{"formula": "MnCrS2", "sg": "C2/m, no. 12", "xc": "r2SCAN", "volume [Å^3/atom]": 16.6}
{"formula": "NiCo2O6", "sg": "C2/m, no. 12", "xc": "r2SCAN+U", "volume [Å^3/atom]": 10.4}
{"formula": "NO3Br", "sg": "Cmc21, no. 36", "xc": "vdW-DF2", "volume [Å^3/atom]": 17.8}
{"formula": "MnCr2O6", "sg": "P42/mnm, no. 136", "xc": "r2SCAN+U", "volume [Å^3/atom]": 9.4}